Simulation summary

## N4SrWZn2 (space group I-42m)
r2SCAN meta-GGA results
position of the strongest infrared absorption band: 729 cm-1
intensity of the strongest IR band: 4086 km/mol
sum of infrared (IR) band intensities: 9357 km/mol
highest polar LO phonon frequency: 838 cm-1

## O7SeTe2 (space group Pmn21)
r²SCAN+rVV10 and r²SCAN results
remark: signs depend on the cell's orientation
piezoelectric strain constant d15: 13.1 pC/N
piezoelectric strain constant d24: 1.2 pC/N
piezoelectric strain constant d31: 5.5 pC/N
piezoelectric strain constant d32: 3.5 pC/N
piezoelectric strain constant d33: 9.7 pC/N

## half-Heusler BiDyPd
r2SCAN meta-GGA results
average Dy vibrational frequency ωav: 105 cm-1
average Pd vibrational frequency ωav: 116 cm-1
average Bi vibrational frequency ωav: 95 cm-1

## wurtz-stannite Ag2CdS4Sn
r²SCAN+rVV10 results
mean atomic volume: 24.2 Å3/atom

## CuHo2O14S2Te2 (space group P-1)
r2SCAN meta-GGA results
rms vibrational amplitude of holmium along a single axis at T = 0 K: 0.032 Å
rms vibrational amplitude of copper along a single axis at T = 0 K: 0.041 Å
rms vibrational amplitude of tellurium along a single axis at T = 0 K: 0.033 Å
rms vibrational amplitude of sulfur along a single axis at T = 0 K: 0.041 Å
rms vibrational amplitude of oxygen along a single axis at T = 0 K: 0.060 Å

## Cs3PaS6Sr2 (space group C2/m), at 300 K
r²SCAN+rVV10 results
lattice thermal conductivity (kL): 1.8 W/mK
lattice thermal conductivity without isotope scattering: 1.8 W/mK
κ_lat (grain size 100 nm): 1.3 W/mK
lattice thermal diffusivity: 1.4 mm²/s
CV per unit volume: 1.25 MJ/(m³ K)
heat-capacity-weighted anharmonic linewidth (% of frequency): 1.6

## BBe2F2O3Tl (space group R32)
r2SCAN meta-GGA results
single-crystal elastic constant C11: 229 GPa
single-crystal elastic constant C12: 67.6 GPa
single-crystal elastic constant C13: 27.0 GPa
single-crystal elastic constant C33: 38.4 GPa
single-crystal elastic constant C44: 19.5 GPa
single-crystal elastic constant C14: 8.6 GPa

## Ca3LiO6Os (space group R-3c)
r²SCAN and HSE06 results
highest polar LO phonon frequency: 734 cm-1